Calculated properties

| Crystal | Space group | Case | Functional | Mean width of the phonons, as a share of their frequency, at 300 K by the Boltzmann equation in r2SCAN, with one element's mass changed [%] | Share of the lattice thermal conductivity that is tunnelling between modes at 300 K by the Boltzmann equation in r2SCAN, with one element's mass changed [%] | Share of the heat-carrying phonons' scattering that is by four-phonon collisions at 300 K by the Boltzmann equation in r2SCAN, with one element's mass changed [%] | Free path beyond which half of the heat is carried at 300 K by the Boltzmann equation in r2SCAN, with one element's mass changed [nm] |
|---|---|---|---|---|---|---|---|
| LuBeCrO4 | Pnma | temperature: 300, mass of: Lu, mass: 52.0 | Boltzmann equation in r2SCAN, with Lu's mass set to 52 | 0.76 | 2.47 | 2.2 | 84.5 |